## GeInTe3 (space group P2_1/m, #11)
r2SCAN+rVV10 results
electronic density of states N(EF) with SO coupling: 0.28 per eV per atom

## Ca6Pd5Pt (space group Cmmm, #65)
DFT-r2SCAN results
electronic density of states N(EF) with SO coupling: 0.34 per eV per atom

## Mg3Pt2Zn4 (space group P-3m1, #164)
DFT-r2SCAN results
electronic density of states N(EF) with SO coupling: 0.25 per eV per atom
E_coh with spin-orbit coupling: 2.80 eV atom⁻¹

## Ca2Ge3HfIr4 (space group P-4m2, #115)
DFT-r2SCAN results
electronic density of states N(EF) with SO coupling: 0.43 per eV per atom

## CoO8Tc2Tl (space group C2/m, #12)
r2SCAN+U results
electronic density of states N(EF) with SO coupling: 0.24 per eV per atom

## Bi5O9Sr (space group P1, #1)
r2SCAN+rVV10 results
electronic density of states N(EF) with SO coupling: 0.05 per eV per atom

## AgAu2Ba2 (space group P4/mbm, #127)
DFT-r2SCAN results
electronic density of states N(EF) with SO coupling: 0.53 per eV per atom

## AuMn4Pd5 (space group C2/m, #12)
DFT-r2SCAN results
electronic density of states N(EF) with SO coupling: 0.18 per eV per atom